We ran HSE on the barium strontium gold oxide Ba2Sr3Au2O8 [#42] and found that its mixing energy relative to Ba5Au2O8 and Sr5Au2O8 in the I4/mmm structure is -2.232 meV per atom.